DFT results

1. Cs1 Mg1 Na1 O2 (001) surface (space group C2/c), film 9.7 angstroms in thickness: r²SCAN theoretical VBM–CBM gap 2.02 eV
2. Ni3 Si4 (001) surface (space group C2/m), film 4.5 angstroms in thickness: DFT-LDA electron work function 4.79 eV
3. PtAl, (110) film, about 9 Å thick: r²SCAN N(E) within ~0.2 eV of EF 0.362 states/eV per atom
4. ordered In0.125Al0.875N (space group Cm), neutral In interstitial (In_i), 32-atom host supercell, chemical potentials taken from the elemental phases: HSE (remark: doubtful: it includes the strain energy of another functional's geometry) formation enthalpy 12.09 eV
5. Al6 Co3 Ni2 Rh1 (001) surface (space group C2/m), film 18.3 angstroms in thickness: HSE magnetic moment per atom 0.31 μ_B/atom
6. Na3AlF6 (space group P21/c): HSE theoretical largest eigenvalue gap in the neighborhood of the Fermi level 9.358 eV, theoretical HOMO-LUMO gap 9.358 eV
7. H1 Li1 Se1 (space group Cc), neutral Se interstitial (Se_i), 72-atom host supercell, chemical potentials taken from the elemental phases: PBEsol+D3(BJ) (remark: doubtful: it includes the strain energy of another functional's geometry) formation enthalpy 0.49 eV
8. Ba2LaFeO6 (space group Fm-3m), neutral O vacancy, 30-atom cell: GGA-PBEsol (remark: not the ground state) net μ_spin per cell 9 μ_B, largest local spin magnetic moment μ_spin 2.846 μ_B
9. Ca2MgRuO6 (space group C2/m), Li substituting for Mg, 1 in 4: PBEsol+DMFT maximum long-time d-shell magnetic moment in the paramagnetic phase 1.075 μ_B, instantaneous d-shell moment (maximum over sites) 1.941 μ_B
10. Ca2CoTeO6 (space group P21/c), neutral Ca-on-Co antisite, 40-atom cell, from the pure elements: HSE formation enthalpy -2.90 eV
11. Cu1 In5 Pd6 (space group C2/m), neutral Cu on the In site (CuIn) (site 3 of 3), 24-atom host supercell, chemical potentials taken from the elemental phases: HSE (remark: doubtful: it includes the strain energy of another functional's geometry) formation enthalpy 0.59 eV
12. As3 La2 Pd4 Te1 (space group C222): r2SCAN-L N(E) within ~0.4 eV of EF 0.469 states/eV per atom
13. Fe2PdAl2B2 (space group Cmmm), neutral Fe-on-Al antisite, 35-atom cell, from the pure elements: r²SCAN (remark: doubtful: it includes the strain energy of another functional's geometry) formation enthalpy 0.88 eV
14. Hf1 Pd3 Se1 Te7 (space group P3m1), S dopant on a Te site (STe) (site 2 of 7), 1-in-21 replacement: HISS N(E) within ~0.4 eV of EF 0.309 states/eV per atom
15. Zr2BiO2 (space group I4/mmm), (101) surface, 3.5 Å film: rMS-RPBEl (remark: doubtful: it includes the strain energy of another functional's geometry) surface energy per unit area 1.02 J m-2
16. Au1 Mg1 Y2 (space group P4/mmm): MACE-MPA-0 (machine-learned potential) V/N 25.4 Å³/atom
17. Cd1 Mn7 O12 (space group Im-3), neutral vacant Mn site (VMn) (4-fold site), supercell size: 40 atoms: GGA-PBEsol N(E) within ~0.4 eV of EF 0.300 states/eV per atom, electron spin polarization in an energy window around EF 25.38 %, net μ_spin per cell 46.9 μ_B, largest local spin magnetic moment μ_spin 3.416 μ_B
18. Co1 Ge2 Ni1 Sc1 (space group I-4m2): HSE theoretical VBM–CBM gap 0.00 eV
19. NbPdZn2 (space group P4/mmm), (110) surface, 8.1 Å film: DFT-LDA electron work function 4.70 eV
20. Ba1 C1 N2 (space group R-3c), Al dopant on a C site (AlC), 1-in-12 replacement: PET-OMat-S+D3(BJ) (machine-learned potential) substitution energy 2.98 eV
21. CrB, (100) film, about 9 Å thick: HSE N(E) within ~0.2 eV of EF 0.475 states/eV per atom
22. Al5 Cd1 Fe1 (space group Ama2): r²SCAN N(E) within ~0.4 eV of EF 0.317 states/eV per atom, formation energy referenced to the Cmcm phases of FeAl6 and FeCd6 83.99 meV atom⁻¹
23. As1 Sc5 Se4 (space group Immm), neutral As on the Se site (AsSe) (site 1 of 2), supercell size: 30 atoms: HSE N(E) within ~0.4 eV of EF 0.430 states/eV per atom
24. B2 Ca1 La1 Ni6 Pt2 (space group P6/mmm), neutral vacant Ni site (VNi), supercell size: 36 atoms: r²SCAN average outward movement of the atoms coordinating the defect site 0.021 Å, maximum host-atom displacement 0.120 Å
25. Fe2 Pt3 (100) surface (space group Fdd2), film 9.2 angstroms in thickness: GGA-PBEsol N(E) within ~0.2 eV of EF 0.910 states/eV per atom, electron spin polarization in an energy window around EF -48.42 %, largest local spin magnetic moment μ_spin 3.108 μ_B
26. C2 Sc3 Y3 (space group C2): PET-OMAD-S (machine-learned potential) transverse sound velocity vt of the polycrystalline aggregate 2.913 km s⁻¹, elastic Debye temperature θD 345.9 K
27. Ir5 Ru9 (space group P3m1), Co dopant on a Ru site (CoRu) (site 4 of 9), x_Co = 11.1%: DFT-LDA (remark: doubtful) net μ_spin per cell 1.375 μ_B
28. Cs2 I4 Te1 (space group I4/mmm), Br dopant on a Te site (BrTe), 1-in-4 replacement: r²SCAN cell parameter a 8.548 Å, lattice parameter c 10.25 Å, average distance from the impurity site to the 4 nearest atoms 3.036 Å, change in cell volume per atom -1.005 %
29. Cu4 Si1 (space group I4/m): GGA-PBEsol E_form -0.09 eV per atom
30. F6 Pd1 Tl2 (10-11) surface (space group P-3m1), film 10.4 angstroms in thickness: GGA-PBEsol surface energy per unit area 0.13 J m-2
31. Na2 Nb1 O4 Tl1 (space group I-42m): r²SCAN E_onset (α = 10 μm⁻¹) 4.101 eV, R(589 nm) 12.03 %, index of refraction n for 589 nm light 2.062, optical constant k at λ = 589 nm 0.000, index of refraction n for 193 nm light 2.414, optical constant k at λ = 193 nm 1.177
32. Ag4 Cd2 Ge2 S1 Se1 Te6 (space group Pm): HSE theoretical VBM–CBM gap 0.46 eV